Computed values

crystal, symmetry, case, method, r2SCAN superconducting transition temperature at a doping of 0.02 electrons per atom [K], superconducting Tc from an anisotropic r2SCAN calculation with 0.02 extra electrons/atom [K], "λ (r2SCAN, electron doping of 0.02 e/atom)", logarithmic moment ω_log of the r2SCAN Eliashberg spectral function at a doping level of 0.02 e⁻/atom [meV]
Lu₂O₂Te, P3̄m1, "carriers: electrons, per-atom: 0.02", r2SCAN, 6.3, 6.3, 0.64, 21.9